First-principles data

According to r2SCAN, Y$_2$FeC$_2$ (space group C2/m, monoclinic) (remark: metallic, and in good metals electrons carry most of the heat) has a bulk over shear modulus of 1.78, a longitudinal sound speed of 5.73 km/s, a transverse sound speed of 3.25 km/s, a mean sound speed of 3.61 km/s, a Debye temperature of 427 K and a minimum lattice thermal conductivity of 1.1 W/(m K). According to r2SCAN+U+rVV10, Rb3Mn2Cl8 (space group C2/m) has a mean Bader basin volume (Rb) of 28.5 Å³, a mean Bader basin volume (Mn) of 12.7 Å³ and a mean Bader basin volume (Cl) of 34.4 Å³. At the r2SCAN level, Sr5Pd2Ga (space group I4/mcm) shows a states at the Fermi level of 0.33 per eV per atom. At the r2SCAN+rVV10 level, La$_6$Bi$_2$PTe$_3$ (space group C2/m, monoclinic) shows a formation energy of -1.69 eV per atom. According to r2SCAN+rVV10 shifted to the HSE06 gap, SbAsP2 (space group Cm) has a calculated onset above band gap of 0.08 eV, an onset of direct absorption at 10 per μm of 1.27 eV, a direct absorption at 589 nm of 26 per μm and an efficiency of an ideal solar cell 0.5 μm thick by direct absorption of 10.3 %. According to r2SCAN+rVV10, HfSnTe4 (space group Cmc21, orthorhombic) has a bulk modulus of 26 GPa. At the r2SCAN+rVV10 shifted to the HSE06 gap level, NaPaBr6 (space group C2/m) shows a refractive index at long wavelengths of 1.91, an electronic permittivity of 3.63, a refractive index at 589 nm of 1.98, a birefringence at long wavelengths of 0.012, a birefringence at 589 nm of 0.018 and a Abbe number of 15. At the r2SCAN+rVV10 level, Au(H5O2)(NO3)4·H2O (space group C2/c) shows a nearest neighbours (H–O) of 0.97 Å, a nearest neighbours (N–O) of 1.21 Å and a nearest neighbours (Au–O) of 2.01 Å.